Calculated properties

F-43m phase of AlP with Zn-for-Al substitution at 6.25% of the Al positions (doping level 1.5×10²¹ cm⁻³), periodic dopants in charge state q = 0, undoped lattice parameters from r2SCAN
functional: r2SCAN
remark: the same calculation in HSE06 missed its lab check
change in m_opt with SOC relative to without SOC (undoped host, RBA, matched hole density): 3 %

HF-induced splitting of GaCl2(H2O)-OGa(OH)2(H2O) (Ga2O3 model cluster) at its Ga–O bond with H3O⁺ as co-reactant under aqueous conditions, 3 additional explicit water molecules, 1 M preassociated etchant, incoming ligand binds to the metal first
functional: LC-ωPBE-D3(BJ)/SMD//B3LYP-D4
remark: this method missed its lab check; includes the metal's uptake of water; the metal may hold too few waters; forms with a further bridge, which can be much lower, were left out
complexation free energy at 25 °C (reactant complex minus separated reactants): -40.8 kJ mol⁻¹
first transition-state free energy referenced to the reactants at infinite separation (gallium–fluorine bond formation, 25 °C): -18.2 kJ mol⁻¹
ΔG(INT) relative to isolated reactants (bond unbroken, new metal-bound group other than H₂O, T = 25 °C): -37.8 kJ mol⁻¹
ΔG of the product complex vs. separated reactants (25 °C): -28.0 kJ mol⁻¹

Si2H6 on NH2/H-terminated Si(100)-(2×1), one of each per dimer, with the NH2 groups all on one side of the dimer row, molecular adsorption, coverage 0.85 nm⁻²
functional: r2SCAN+rVV10
remark: at best metastable, as a reacted form is lower in r2SCAN+rVV10
minimum non-bonding separation of adsorbate Si from surface N: 3.30 Å
largest Δr(Si–H) upon adsorption: 0.006 Å
largest-magnitude change in Si-Si bond length on adsorption (signed): 0.003 Å

a-Ga-Zn-O (cation ratio Ga:Zn = 5:1), Ga atom (bonded to 4 O at 1.79 to 1.89 Å) (the higher in coupling of 2 such), pristine structure from quench run 8
functional: LAK on r2SCAN geometries
remark: such values missed their lab check; a learned potential made the glass
C_Q(⁷¹Ga): 13.7 MHz

HfN [Fm-3m], vacancy-mediated Ir diffusion, replacing hafnium, with a hafnium-site vacancy as its partner
functional: r2SCAN
remark: this method missed its lab check
extrinsic diffusion activation energy (fixed vacancy concentration): 2.76 eV

MgO [Fm-3m], Ti on Mg's site next to a vacancy of Mg, charge +1, spin 1/2, about Cs symmetry, nucleus: O with 6 Mg at 2.08 to 2.14 Å, 2.93 Å from the atom with the most spin
functional: HSE06
remark: HSE06, which gave the structure, may spread the hole too far
isotropic hyperfine interaction with the oxygen-17 nucleus: -2.84 MHz
anisotropic ¹⁷O hyperfine coupling constant b (A∥ = a + 2b): -6.23 MHz
¹⁷O CQ: -0.87 MHz
ηQ: 0.49
integrated spin magnetization in the atom's Voronoi volume: 0.035 electrons
net s-electron spin within the atom's projector augmented-wave sphere: 0.001 electrons

sphalerite (ZnS), Al-Al pair (Al_Zn–Al_Zn), energetically preferred configuration in each charge state
functional: HSE06
remark: not checked against measurements
change in defect formation energy at -1.5% volumetric strain under hydrostatic deformation, charge state 0: -1 meV
change in defect formation energy at +1.5% volumetric strain under hydrostatic deformation, charge state 0: -11 meV
change in defect formation energy at -2% biaxial strain in the (001) plane, most favorable orientation, charge state 0: -57 meV
change in defect formation energy at +2% biaxial strain in the (001) plane, most favorable orientation, charge state 0: -27 meV
ΔE_form (-1% strain, uniaxial stress ∥ [110], q = 0, most stable orientation): -28 meV
ΔE_form (+1% strain, uniaxial stress ∥ [110], q = 0, most stable orientation): -24 meV

lone O ad-atom directly on InP(110), with no layer in between
functional: transition-state theory on rev-vdW-DF2 with r2SCAN+rVV10's prefactor
remark: the same calculation in r2SCAN+rVV10 missed its lab check on barriers
hop frequency per pathway in the second easiest direction at 25 °C: 7.5e-20 s⁻¹
hop frequency per pathway in the second easiest direction at 100 °C: 1.9e-13 s⁻¹
hop frequency per pathway in the second easiest direction at 250 °C: 3.9e-06 s⁻¹
hop frequency per pathway in the second easiest direction at 400 °C: 0.044 s⁻¹

gaseous Rh(CO)2(NO), name: dicarbonyl(nitrosyl)rhodium
functional: binary-encounter-Bethe (BEB) theory on Hartree-Fock orbitals with an ωB97M-V threshold
remark: not checked against measurements
electron-impact TICS at 10 eV: 0.234 Å²
electron-impact TICS at 12 eV: 0.801 Å²

zinc blende AlN with P on 2.08% of the anion sites, Al48PN47 supercell, cell shape and volume relaxed to zero stress
functional: PBEsol
remark: not checked against measurements
unit-cell parameter a: 4.398 Å

the aqueous oxidation of the Ge-Si bond of Ge(SiH3)(OH)2-SiH3 (a cluster model of SiGe) by H2O2 with HCl, 3 further explicit waters, etchant at 1 mol/L, its parts already together, a second alternative to the lowest path found, multistep oxidation
functional: r2SCAN-D4/SMD//B3LYP-D4
remark: this method missed its lab check; ωB97M-V's barriers for Ge and SiGe are far above those from measured etch rates
overall free-energy barrier ΔG‡ (25 °C, largest climb from the reactants or any earlier minimum): 78.2 kJ mol⁻¹

monoclinic ZrO2 [P21/c], Ga-Nb pair (Ga_Zr–Nb_Zr), charge -1, spin 1/2, about C1 symmetry, nucleus: O with 1 Nb at 1.99 Å, 1 Zr at 2.03 Å and 1 Ga at 2.09 Å, 1.99 Å from the atom with the most spin
functional: HSE06
isotropic hyperfine interaction with the oxygen-17 nucleus: 3.61 MHz
anisotropic ¹⁷O hyperfine coupling constant b (A∥ = a + 2b): -2.75 MHz
¹⁷O CQ: 1.22 MHz
ηQ: 0.71
integrated spin magnetization in the atom's Voronoi volume: 0.023 electrons
net s-electron spin within the atom's projector augmented-wave sphere: -0.001 electrons

reaction HCl* → Cl* + H* on Ru/Si-terminated CsCl-type RuSi(110) precovered with 3.1 Cl per nm², in-plane cell area 0.97 nm²
functional: harmonic transition-state theory on r2SCAN+rVV10//rev-vdW-DF2
remark: the same calculation in rev-vdW-DF2 missed its lab check on clean surfaces' barriers; an adsorbed state may be short-lived
decadic logarithm of the forward rate coefficient in s⁻¹ at 200 °C: 12.5
decadic logarithm of the forward rate coefficient in s⁻¹ at 300 °C: 12.4
decadic logarithm of the forward rate coefficient in s⁻¹ at 400 °C: 12.4

beta-Ga2O3, Li-Ti pair (Li_Ga–Ti_Ga), q = -1, 6-fold coordinated Ga site, host Ga–O bond lengths 1.94–2.07 Å
functional: r2SCAN
QTAIM charge of a single Ga atom 4.7 Å away from the defect centre: 2.00 e

amorphous mixed oxide of indium, gallium and zinc in the atomic proportions 1:4:1, In atom (bonded to 6 O; 3.79 Å from the defect) at an O vacancy holding one H (charge +1; as H on metal; the missing O was bonded to 2 Ga; nearest metals Ga at 1.8 Å, Ga at 2.4 Å, Zn at 2.7 Å, Ga at 2.9 Å and Zn at 3.0 Å)
functional: r2SCAN
remark: such values missed their lab check, which had only other elements; a learned potential made the glass
¹¹⁵In nuclear quadrupole coupling constant (C_Q): 99 MHz
asymmetry parameter η of the electric field gradient tensor: 0.67

surface reaction MoO2Br_ads → MoO2_ads + Br_ads on tetragonal MoSi2(110) terminated by both Mo and Si atoms
functional: optB88-vdW//rev-vdW-DF2
remark: this method puts whole depositions too far uphill
reaction energy for separately adsorbed reactants and products: 0.06 eV

amorphous mixed oxide of indium, gallium and zinc in the atomic proportions 3:1:2, 12 O atoms (those within 4 Å of the defect) at an O vacancy (charge +2; the missing O was bonded to 1 In, 1 Ga and 1 Zn; nearest metals Zn at 1.8 Å, Ga at 2.0 Å, In at 2.6 Å, In at 3.3 Å and In at 3.4 Å)
functional: r2SCAN
remark: not checked against measurements; a learned potential made the glass; the structure isn't a minimum in HSE06; without the cell's charged background, about 0.2 eV higher per unit of positive charge
average initial-state O 1s BE shift vs. the same atoms in the defect-free cell: 0.11 eV

the gas-phase reaction [In(CF3)3]2 → 2 In(CF3)3
functional: a collision-limit estimate on r2SCAN-D4//PBE0-D3(BJ)
remark: not checked against measurements
log10 of the upper-bound first-order rate constant (s⁻¹) in the high-pressure limit at 200 °C: 10.8
log10 of the upper-bound first-order rate constant (s⁻¹) in the high-pressure limit at 300 °C: 12.4

monoclinic HfO2 [P21/c], Ti on Hf's site next to Zr on Hf's site, charge +1, spin 1/2, about C1 symmetry, nucleus: O with 1 Ti at 1.88 Å and 2 Hf at 2.16 to 2.21 Å, 2.59 Å from the atom with the most spin
functional: PBEsol on HSE06 geometries
isotropic hyperfine interaction with the oxygen-17 nucleus: -8.01 MHz
anisotropic ¹⁷O hyperfine coupling constant b (A∥ = a + 2b): -17.0 MHz
¹⁷O CQ: -1.70 MHz
integrated spin magnetization in the atom's Voronoi volume: 0.111 electrons

thermally activated ALD of NiSi on Ni/Si-terminated NiSi(111) with Ni[MeC(NMe)2]2 in the first half-cycle and SiH2I2 in the second, doses: 10 Pa for 2 s then 100 Pa for 10 s, with 5 s purges, Me-amd: N,N'-dimethylacetamidinate
functional: a mean-field microkinetic model on rev-vdW-DF2 (worse than guessing on published processes)
remark: this model missed its lab check; growth from the precursor alone may be false; the precursor already loosens a ligand as it lands; the model has no sink for the precursor's carbon, so any that stays limits growth; unlimited, CVD-like growth from an endless supply of gas, off the film's composition, with solid C favoured
net Si growth per cycle at 200 °C: 0.00 atoms/nm²
net Ni growth per cycle at 300 °C: 300 atoms/nm²
net Si growth per cycle at 300 °C: 0.082 atoms/nm²
net Ni growth per cycle at 400 °C: 5200 atoms/nm²
net Si growth per cycle at 400 °C: 4.3 atoms/nm²

aqueous oxidation of the Si-Si bond of SiH2(NH2)-SiH3 (a cluster model of silicon-rich nitride) by H2O2, 3 additional explicit water molecules, 1 M etchant, stepwise oxidation
functional: LC-ωPBE-D3(BJ)/SMD//B3LYP-D4
remark: this method missed its lab check
complexation free energy at 25 °C (reactant complex minus separated reactants): 16.9 kJ mol⁻¹
free energy at 25 °C of the 1st intermediate, before bond scission, taking the separated reactants as zero: 50.7 kJ mol⁻¹
relative Gibbs free energy of transition state 2 vs. separated reactants, Si–O bond forming and Si–O bond breaking, at 25 °C: 62.0 kJ mol⁻¹
Gibbs free energy change from the separated reactants to the second intermediate, an adduct, at 25 °C: -15.1 kJ mol⁻¹
Gibbs energy of the third transition state relative to the separated reactants (2 Si-O bonds form, Si-Si breaks and O-O breaks, 25 °C): 72.0 kJ/mol
ΔG of the product complex vs. separated reactants (25 °C): -535.0 kJ mol⁻¹

a-Hf0.5Zr0.5O2/a-SiO2 stack, O atom (bonded to 1 H at 0.96 Å, 1 Si at 1.68 Å and 1 Hf at 2.24 Å; bonded to the added H; 1.6 Å into the amorphous SiO2 from the interface) at interstitial H (charge +1; 2.0 Å into the amorphous SiO2 from the interface) in a stack
functional: r2SCAN ΔSCF on HSE06 geometries
remark: atoms' shifts narrowly missed their lab check; one small model of the interface; not converged with the cell's size
ΔEB(O 1s) relative to the same atom in the defect-free system: 3.59 eV

O3 adsorbed on bare tetragonal SrTiO3(001), SrO-ended, coverage 0.83 per nm², reacted: split into O (on O and Sr) and O2 (on Sr), 1 O-O bond opened
functional: RPBE-D3//r2SCAN+rVV10
remark: the real surface's reconstruction is left out; other products may be lower
adsorption energy with surface reaction, referenced to the gas-phase molecule (exothermic negative): -1.63 eV

a-Ga-Zn-O (cation ratio Ga:Zn = 1:2), Zn atom (bonded to 4 O; 3.33 Å from the defect) at interstitial H (charge +1; as a hydroxyl; nearest metals Zn at 2.3 Å, Zn at 2.4 Å, Ga at 2.6 Å, Zn at 2.7 Å and Zn at 3.1 Å)
functional: LAK on r2SCAN geometries
remark: such values missed their lab check; a learned potential made the glass; includes a lasting rearrangement of the glass
⁶⁷Zn NMR quadrupolar coupling parameter C_Q: -18.5 MHz

the gas-phase abstraction Sn(N(CH3)2)4 + CH3 → Sn(CH3NCH2)(N(CH3)2)3 + CH4
functional: transition-state theory with Eckart tunneling on PBE0-D3(BJ)//ωB97X-D3(BJ)
log10(k∞/cm³ molecule⁻¹ s⁻¹) at 100 °C: -14.4
log10(k∞/cm³ molecule⁻¹ s⁻¹) at 200 °C: -14.1
log10(k∞/cm³ molecule⁻¹ s⁻¹) at 300 °C: -13.8
log10(k∞/cm³ molecule⁻¹ s⁻¹) at 400 °C: -13.5

polar Pca2₁ ZrO2 with cation-site fractions of 6.25% Ba and 12.5% Ta, σ = 0, Zr26Ta4Ba2O64 SQS (one configuration), monodomain, direction 1 = longest axis, direction 3 = +P defined from the fluorite structure
functional: HSE06
remark: not checked against measurements
C44: 80 GPa
C55: 57 GPa
C66: 95 GPa

Sb2Te3, primary knock-on antimony atom, tetradymite structure, 6-fold coordinated by Te, 140-atom supercell at 0 K, r2SCAN+rVV10 lattice constants, recoil ~3° from [11-20] and 43° from a bond direction, impact parameter 0.2 Å with the Sb atom 4.3 Å ahead
functional: r2SCAN molecular dynamics
remark: not checked against measurements; an atom ends near the limit at which its site counts as vacant
threshold displacement energy for Frenkel pair formation (not necessarily involving the struck atom): 7.24 eV

missing N atom near the interface of an Al2SiO5 film on GaN(0001), GaN (0001) Ga-face against Al2SiO5, interface 1, 1.5 Å into GaN, site bonded to 4 Ga
functional: HSE06
remark: one site in one model
total spin magnetisation in charge state 0: 1 Bohr magnetons
shortest Ga–Ga internuclear distance across the vacancy with defect charge q = 0: 2.82 Å
maximum on-site spin moment from Hirshfeld partitioning, on Ga, charge state 0: 0.20 Bohr magnetons

α-quartz SiO2(10-10) slab with vicinal silanols at 7.6 per nm², band of the antisymmetric Si-C stretch of CH3 bonded to Si (mixed with the rock of CH3 bonded to Si; one mode per cell) at the reacting site after the step O-H* + SiMe3(NMe2) → O-SiMe3* + HNMe2, in-plane cell area of 1.3 nm²
functional: PBEsol
remark: not checked against measurements; the product may have lower forms; less sure, as it couples to atoms that were held
surface-normal component of the infrared intensity per cell: 0.1 km/mol

gaseous SiOF, name: fluorooxosilicon
functional: binary-encounter-Bethe (BEB) theory on G0W0 levels//ωB97X-D3(BJ)
remark: not checked against measurements
electron-impact TICS at 100 eV: 5.51 Å²
electron-impact TICS at 200 eV: 4.69 Å²
electron-impact TICS at 500 eV: 2.92 Å²
electron-impact TICS at 1000 eV: 1.81 Å²

N on O's site near the interface of amorphous Al2O3 on amorphous In3GaZn2O8, 2.4 Å into the amorphous In3GaZn2O8 from interface 1, at a site bonded to 2 Ga + 1 Zn
functional: r2SCAN
remark: one site in one model; one charge is only metastable; the glass itself may hold the carrier; includes a wider rearrangement of the stack; not converged with the cell's size; the same calculation in HSE06 missed its lab check
ε(+2/+1) − E_VBM, a-In3GaZn2O8: 1.32 eV

a-In-Ga-O (cation ratio In:Ga = 3:1), O atom (neighbours Ga at 1.84 Å (which has 4 O), In at 2.16 Å (6 O), In at 2.18 Å (6 O), In at 2.52 Å (6 O)), pristine structure from quench run 5, 1 eV line broadening, absolute energy scale set by the measured peak of ZnO
functional: r2SCAN with a full core hole
remark: such values missed their lab check; a learned potential made the glass
O K-edge XANES onset energy at σ = 0.25 Mb: 532.21 eV
O K-edge XAS centroid (528–548 eV): 538.27 eV
oxygen K-edge absorption peak energy (1st of 3 peaks): 534.0 eV
position of the 2nd of 3 oxygen K-edge absorption peaks: 538.2 eV
energy position of peak 3 of 3 in the O K-edge absorption spectrum: 541.8 eV